Computed values

| crystal | symmetry | case | theory | remark | result | expt. |
|---|---|---|---|---|---|---|
| La2Ga2Si | Cmcm | - | r²SCAN+rVV10 | - | bulk modulus K 73 GPa | - |
| Y4Sb3Se | Cmmm | - | PBEsol | - | mean specific surface energy of the Wulff polyhedron 0.594 J/m²; flatness of the Wulff construction 1; degree of elongation of the equilibrium particle shape 1.07; Wulff crystal sphericity 0.81; energy of formation for a particle 5 nanometres in size -1.232 eV/atom | - |
| CaMgF4 | P2_1/c | - | DD-r²SCANH | - | calculated band-gap energy 13.36 eV | - |
| CoPd7 | I4/mmm | - | r2SCAN | - | net spin moment 0.55 μB per atom | - |
| InAsS4 | I-4 | - | r²SCAN+rVV10 | - | volume per atom 25.3 Å³/atom | - |
| Ta4Ga2N | Pbam | (1 0 1) face | r²SCAN+rVV10 | - | surface energy 2.70 J/m² | - |
| BaY2NiO5 | Immm | - | r²SCAN+U | - | net spin moment 0.00 μB per atom | - |
| MnAl12 | Im-3 | (3 1 0) face | r2SCAN | - | surface energy 1.16 J/m² | - |
| Ag3AsSe4 | Pmn2_1 | (1 2 0) face | r²SCAN+rVV10 | perhaps lowered by a distortion | surface energy 0.33 J/m² | - |
| Co9Si4 | I4/mcm | (1 1 0) face, slab: large | BEEF-vdW, on RPBE's structures | - | adsorption energy ΔE_S calculated with the BEEF-vdW functional -2.42 eV | - |
| HfNb2C2 | Immm | (0 1 0) face | r2SCAN | - | surface energy 2.18 J/m² | - |
| Sr2HfO4 | P4_2/ncm | - | HSE06 | - | calculated band-gap energy 5.41 eV | - |
| SmPt4Al6 | P-6m2 | - | r2SCAN | - | G 58 GPa; elastic modulus 154 GPa | - |
| Al2SiTe | I-42d | - | r²SCAN+rVV10, harmonic | - | lowest Γ-point optical phonon frequency (r2SCAN, negative if imaginary) 79 cm^-1; r2SCAN wavenumber of the highest optical mode at Γ excluding the non-analytical term 474 cm^-1; ω_min at cell-doubling q-points (r2SCAN, negative if imaginary) 61 cm^-1; largest imaginary phonon frequency (r2SCAN, given as negative, 0 if none) 0 cm^-1; highest lattice vibrational frequency from the r2SCAN meta-GGA 490 cm^-1; mean vibrational frequency from the r²SCAN functional 234 cm^-1 | - |
| Ga2Si2O7 | C2/m | - | HSE06 | - | calculated band-gap energy 5.74 eV | - |
| HfGeTe4 | Cmc2_1 | - | QSGW | - | QSGW direct band gap 0.91 eV | - |
| BeAl2GeN4 | I-42m | - | r2SCAN | - | ΔH_f -1.16 eV/atom | - |
| Mg2InTaO6 | R3 | - | r2SCAN | - | crystal density 6.54 g/cm^3; E_compound − E_competing phases 20 meV per atom; energy of cohesion 5.83 eV/atom | - |
| SmHfF7 | P2_1/c | - | r2SCAN | - | crystal density 5.43 g/cm^3; E_compound − E_competing phases 15 meV per atom | - |
| BiAl2Se4 | P4/nnc | - | HSEsol | - | volume per atom 26.6 Å³/atom | - |
| GaTe | I4/mmm | - | PBEsol | - | net spin moment 0.00 μB per atom | - |
| CrCd4In7Sn4As16 | I-4 | - | r²SCANh | - | crystal density 5.56 g/cm^3; E_compound − E_competing phases 41 meV per atom | - |
| RbTlSe3 | P2_1/c | - | r²SCANh | - | volume per atom 36.6 Å³/atom | - |
| Ba2Au3Zn | Pmm2 | - | r2SCAN | - | crystal density 9.13 g/cm^3; E_compound − E_competing phases -9 meV per atom; energy of cohesion 3.36 eV/atom; density of states at the Fermi level 0.59 per eV per atom | - |
| InGa3Sb4 | P-43m | Mo-on-In substitution | the study of a defect in HSE06 (with r²SCAN+rVV10's lattice and size correction) | - | HSE06 donor charge transition level below the conduction band minimum 0.22 eV; deepest defect transition level measured from the nearer of the VBM and CBM (HSE06) 0.22 eV | - |
| Na2Ti3O7 | P2_1/m | - | HSE06 | - | calculated minimum direct energy gap 4.88 eV; crystal density 3.47 g/cm^3 | optical gap 3.7 eV (pristine, undoped, UV-vis diffuse reflectance), density 3.507 g/cm³ |
| SrBiFeTiO6 | R3 | - | r²SCAN+U | - | volume per atom 12.4 Å³/atom | - |
| HgIn2S4 | Fd-3m | - | the study of doping limits (r²SCAN, against HSE06's band edges) | - | n-type Fermi-level pinning position below the conduction band edge -0.66 eV; p-type Fermi-level pinning energy above the valence-band maximum 1.17 eV | - |
| ScGaN2 | Pmc2_1 | - | derived from a search for surface states (r²SCAN) | may differ on a face or cut of like energy | surface-to-bulk band gap ratio (semilocal DFT) 81 % | - |
| CaHg2 | P6/mmm | - | r²SCAN+rVV10 | - | ΔH_f -0.55 eV/atom | CaHg2 (phase not stated): formation enthalpy -169 kJ/mol (298 K, Knudsen effusion mass spectrometry) |
| NaCaAsO4 | Pnma | - | HSE06 | - | calculated band-gap energy 5.71 eV | - |
| W2NCl9 | P2_1/c | Ca interstitial defect | the study of a defect (r²SCAN+rVV10, against HSE06's band edges, with one trapped carrier's self-interaction removed) | - | defect formation energy at mid-gap under the most favorable growth conditions -0.51 eV; interstitial formation energy at mid-gap (elemental reference) -7.03 eV | - |